First-principles data

HCOOH(ads) → CHOH(ads) + O(ads) on Mo(321) at a F precoverage of 10.8 nm⁻², 1.11 nm² cell | r2SCAN+rVV10//rev-vdW-DF2 (remark: the same calculation in rev-vdW-DF2 missed its lab check on clean surfaces' barriers; any barrier to entering the layer is left out) | energy of the activated complex relative to the reactant in the gas phase: -0.51 eV
SiCl$_{2}$I$_{2}$* → SiClI$_{2}$* + Cl* on Si-terminated HfSi(210) (b < c < a) | r2SCAN+rVV10//rev-vdW-DF2 (remark: the same calculation in rev-vdW-DF2 missed its lab check; it probably has a faster way to split) | energy of the activated complex relative to the reactant in the gas phase: -1.96 eV
elementary step SiCl$_{4}$* → SiCl$_{3}$* + Cl* on δ-phase Ni$_{2}$Si(100) in the b < a < c axis setting (Ni termination) with O pre-adsorbed at 7.6 per nm², 1.05 nm² cell | RPBE//rev-vdW-DF2 (remark: the layer has a lower arrangement that the search missed; the surface itself rearranges; counts from the reactant's rearranged layer; may include a further rebuilding of the surface; any barrier to entering the layer is left out) | energy of the activated complex relative to the reactant in the gas phase: 1.45 eV
reaction Cu(hfac)(cod)* → Cu(hfac)* + cod* on Al-terminated θ-CuAl2(001) precovered with 1.6 CH3CH(CH2)CH3 per nm², 1.83 nm² cell, cod: 1,5-cyclooctadiene, hfac: hexafluoroacetylacetonate | rev-vdW-DF2 (remark: this method missed its lab check on clean surfaces' barriers; the layer has a lower arrangement that the search missed; the saddle has no imaginary mode on a rigid slab; the surface itself rearranges; the layer rearranges into a lower form than its reference; further bonds break past the saddle) | energy of the activated complex relative to the reactant in the gas phase: -2.31 eV